Formula, Theory, Remark, Reaction energy at infinite separation of the adsorbed species [eV]
RuCl(CO)* fragmentation step giving RuCl* + CO* on an Ru(0001) slab, optB88-vdW//rev-vdW-DF2, this method puts whole depositions too far uphill, 0.03
dissociation of adsorbed PH into adsorbed H and P on Mo(110), rev-vdW-DF2, not checked against measurements, -0.76